The reaction N-H* + W(NtBu)2(NMe2)2 → N-W(NtBu)(NHtBu)(NMe2)2* (addition across a double bond) on β-Si3N4(0001) with 6.0 NH2 and 6.0 NH per nm² (1.50 nm² cell) was studied in rev-vdW-DF2//r2SCAN+rVV10 (remark: not checked against measurements), where its activation energy from the adsorbed state equals 1.90 eV, its E(TS) − E(separated reactants) equals 1.19 eV, its reverse barrier height equals 0.99 eV and its overall reaction barrier, taken as the largest uphill energy difference from any earlier to any later state equals 1.90 eV.

The etch step (*Ge)2(*GeI)GeI + H2O(g) + H2O(g) → (*Ge)2(*GeI)Ge(OH) + HI(g) + H2O(g) (H2O replacing I, with a second H2O as the proton's relay) on Ge(100)-(2×1), with one I on each dimer atom (1.28 nm² cell) was studied in RPBE//r2SCAN+rVV10 (remark: r2SCAN+rVV10 missed its lab check on barriers; the saddle covers only part of the step), where its activation energy from the adsorbed state equals 0.73 eV, its energy of the TS referenced to the separated reactants equals 1.41 eV, its Ea,reverse relative to an intermediate equals 1.29 eV and its overall barrier including desorption (largest rise from any state to a later one) equals 1.41 eV.

Within r2SCAN+rVV10, the etch step H(g) → H (on the site's neighbour Si), with the surface's Si-Si parted (the first reaction of H• near the Si-Si chain bond of (*Si)(*SiH)2SiH) on Si(110), with one H on each top Si atom (1.25 nm² cell) (remark: this method missed its lab check on barriers; another bond may react more easily; no saddle was found; semilocal DFT tends to lower or remove radicals' barriers) is found to have an activation barrier with respect to the path's initial configuration of 0.00 eV.

Within HSE06-D3(BJ)//r2SCAN+rVV10, the reaction O-H* + O-SiMe2Cl* → (O)2SiMe2* + HCl (later ligand exchange; following O-H* + SiMe2Cl2 → O-SiMe2Cl* + HCl; the grafted Si is bonded to one O of the surface) on OH-covered a-SiO2 with 4.1 OH nm⁻² (1.45 nm² cell) (remark: r2SCAN+rVV10 missed its lab check on barriers; one patch of a glass that a learned potential made) is found to have an Ea of 1.37 eV and a reverse barrier height with respect to the products in their adsorbed state of 1.06 eV.

Within RPBE//r2SCAN+rVV10, the reaction O-H* + Ge(OEt)4 → O-Ge(OEt)3* + EtOH (first ligand exchange) on hydroxylated Al2O3(0001) of the α phase, with 15.3 bridging OH groups per nm² (1.37 nm² cell) (remark: r2SCAN+rVV10 missed its lab check on barriers) is found to have an activation energy from the adsorbed state of 0.38 eV, an E(TS) − E(separated reactants) of 1.39 eV, a back-reaction barrier from the surface-bound products of 0.96 eV and an overall energy barrier including desorption (largest rise from any state to a subsequent one) of 1.39 eV.